{"formula": "CH3OH adsorbed on Ru(0001) precovered with 1.9 chd per nm²", "case": "1.59 nm² cell, chd: 1,3-cyclohexadiene", "xc": "RPBE//rev-vdW-DF2", "remark": "the same calculation in rev-vdW-DF2 missed its lab check on clean surfaces; the clean surface's cell may differ in width", "ΔE_ads relative to the clean surface (positive = weaker adsorption) [eV]": 0.24}